We ran r²SCAN ΔSCF on the Mg(Zn)–F(O) center in IGZO (#10) (Ga and Zn ordered in rows, charge +1, on the O site with 1 Zn at 1.98 Å and 3 In at 2.15 to 2.17 Å, atom: Mg with 4 O at 1.94 to 2.10 Å and 1 F at 2.03 Å, part of the defect) (remark: such values missed their lab check, which had only other elements; the frozen core may make Mg's shifts 10 to 20% too large) and found that its core-level Mg 2p binding-energy shift (relative to Mg on Zn's site at charge 0) is 0.58 eV, its initial-state part of the Mg 2p shift (relative to Mg on Zn's site at charge 0) is 0.53 eV and its final-state (screening) part of the Mg 2p shift (relative to Mg on Zn's site at charge 0) is 0.05 eV. We ran PBEsol ΔSCF on r²SCAN geometries on Y on Mg's site in MgO (Fm-3m) (charge +1, atom: Mg with 6 O at 2.05 to 2.16 Å, 3.1 Å from the defect) (remark: such values missed their lab check, which had only other elements; the frozen core may make Mg's shifts 10 to 20% too large) and found that its core-level Mg 2p binding-energy shift (relative to the perfect crystal) is 0.48 eV. When the v(O)–Mg(Al) center in sapphire (aluminum oxide) (charge +1, atom: Mg with 5 O at 1.91 to 2.06 Å, part of the defect) is calculated with r²SCAN ΔSCF (remark: such values missed their lab check, which had only other elements; the frozen core may make Mg's shifts 10 to 20% too large), the core-level Mg 2p binding-energy shift (relative to Mg on Al's site at charge -1) is 1.41 eV, the initial-state part of the Mg 2p shift (relative to Mg on Al's site at charge -1) is 1.42 eV and the final-state (screening) part of the Mg 2p shift (relative to Mg on Al's site at charge -1) is -0.01 eV. When the Mg(Hf)–C(O) center in baddeleyite-type hafnia (charge +2, on the O site with 3 Hf at 2.04 to 2.14 Å, atom: Mg with 6 O at 1.96 to 2.44 Å and 1 C at 2.34 Å, part of the defect) is calculated with PBEsol ΔSCF on r²SCAN geometries (remark: such values missed their lab check, which had only other elements; the frozen core may make Mg's shifts 10 to 20% too large), the core-level Mg 2p binding-energy shift (relative to Mg on Hf's site at charge -2) is 1.10 eV. We ran PBEsol ΔSCF on r²SCAN geometries on the v(O)–Mg(Si) center in alpha-quartz silicon dioxide (charge -2, atom: Mg with 3 O at 1.90 Å, part of the defect) (remark: such values missed their lab check, which had only other elements; the frozen core may make Mg's shifts 10 to 20% too large) and found that its core-level Mg 2p binding-energy shift (relative to Mg on Si's site at charge -2) is 0.26 eV. When the O(N)–Mg(Si) center in β-silicon nitride (charge -1, on the N site with 3 Si at 1.73 Å, atom: Mg with 3 N at 1.93 Å and 1 O at 1.98 Å, part of the defect) is calculated with r²SCAN ΔSCF (remark: such values missed their lab check, which had only other elements; the frozen core may make Mg's shifts 10 to 20% too large), the core-level Mg 2p binding-energy shift (relative to Mg on Si's site at charge -2) is 1.26 eV, the initial-state part of the Mg 2p shift (relative to Mg on Si's site at charge -2) is 1.17 eV and the final-state (screening) part of the Mg 2p shift (relative to Mg on Si's site at charge -2) is 0.09 eV. When Mg on Zr's site in monoclinic ZrO2 (P21/c) (charge 0, atom: Mg with 7 O at 2.04 to 2.36 Å, part of the defect) is calculated with HSE06 ΔSCF on r²SCAN geometries (remark: such values missed their lab check, which had only other elements; the frozen core may make Mg's shifts 10 to 20% too large), the core-level Mg 2p binding-energy shift (relative to Mg on Zr's site at charge -2) is 0.50 eV. We ran HSE06 ΔSCF on r²SCAN geometries on Mg on Al's site next to a vacancy of N in wurtzite AlN (P63mc) (charge +2, atom: Mg with 3 N at 1.95 to 1.98 Å, part of the defect) (remark: such values missed their lab check, which had only other elements; the frozen core may make Mg's shifts 10 to 20% too large) and found that its core-level Mg 2p binding-energy shift (relative to Mg on Al's site at charge -1) is 2.34 eV. When Mg on Zn's site next to a vacancy of Zn in wurtzite ZnO (P63mc) (charge -2, atom: Mg with 4 O at 1.88 to 2.00 Å, part of the defect) is calculated with HSE06 ΔSCF on r²SCAN geometries (remark: such values missed their lab check, which had only other elements; the frozen core may make Mg's shifts 10 to 20% too large), the core-level Mg 2p binding-energy shift (relative to Mg on Zn's site at charge 0) is -1.05 eV. When the Mg(Hf)–C(O) center in ordered Hf0.5Zr0.5O2 (#7) (polar orthorhombic phase, Hf and Zr in alternate (001) planes, charge +2, on the O site with 2 Hf at 2.04 to 2.13 Å and 1 Zr at 2.17 Å, atom: Mg with 6 O at 1.91 to 2.28 Å and 1 C at 2.34 Å, part of the defect) is calculated with r²SCAN ΔSCF (remark: such values missed their lab check, which had only other elements; the frozen core may make Mg's shifts 10 to 20% too large), the core-level Mg 2p binding-energy shift (relative to Mg on Hf's site at charge -2) is 0.45 eV, the initial-state part of the Mg 2p shift (relative to Mg on Hf's site at charge -2) is 0.57 eV and the final-state (screening) part of the Mg 2p shift (relative to Mg on Hf's site at charge -2) is -0.12 eV.